(110) Ca3ZrPd4 surface (P4/mmm), slab thickness = 4.8 Å
functional: HSE06
density of states within about 0.2 eV of the Fermi level: 0.436 states/eV per atom

Nb2VAu2 (I4/mmm), (001) surface, 22.8 Å film
functional: r2SCAN
density of states within about 0.2 eV of the Fermi level: 0.801 states/eV per atom